At the HSE06 hybrid DFT level, strontium substituting for carbon (Sr_C) in 4H-SiC (on the 2a site with 4 Si neighbours at a mean 1.89 Å) shows a maximum stable charge state, q_max of 4 e and a lowest thermodynamically stable charge state of -1 e.